DFT results

## CaMg2NP in P4/mmm
PET-OMat-S+D3(BJ) (machine-learned potential) results
ΔHf: -0.93 eV atom⁻¹

## Pd2AuCu3 in P4/mmm
BEEF-vdW results
ΔHf: -0.12 eV atom⁻¹

## BaLaTeS in C2/m
r²SCAN+SOC results
ΔHf: -2.13 eV atom⁻¹

## InAl3N3As in Pm
SevenNet-l3i5 (machine-learned potential) results
ΔHf: -0.65 eV atom⁻¹

## Ga2AlNP2 in Imm2
DFT-PBEsol results
ΔHf: -0.45 eV atom⁻¹

## WRh2Cu in Pmmm
DFT-r2SCAN results
ΔHf: -0.14 eV atom⁻¹

## Rb4TlF5 in I4
DFT-PBEsol results
ΔHf: -2.46 eV atom⁻¹

## pyrite-type OsSe2
DFT-PBEsol results
ΔHf: -0.25 eV atom⁻¹
measured: formation enthalpy -120.1 kJ/mol (298.15 K)

## Bi2SnTe in I-42d
TPSS results
remark: doubtful: it includes the strain energy of another functional's geometry
ΔHf: 0.23 eV atom⁻¹

## Sc3RhIn3Si2 in P-62m
DFT-HSE06 results
ΔHf: -0.70 eV atom⁻¹

## Ca2PtAu3 in R-3m
DFT (LDA) results
ΔHf: -0.76 eV atom⁻¹

## GaO in I4/mmm
MACE-MPA-0+D3(BJ) (machine-learned potential) results
ΔHf: -1.70 eV atom⁻¹

## B4AsSb3 in R3m
DFT-PBEsol results
ΔHf: 0.31 eV atom⁻¹

## CsLiZnTe2 in P3m1
DFT-PBEsol results
ΔHf: -0.80 eV atom⁻¹

## V2Pd in P4/nmm
SCAN+rVV10 results
ΔHf: -0.23 eV atom⁻¹

## Sn3PbGe8 in Cm
DFT-PBEsol results
ΔHf: 0.09 eV atom⁻¹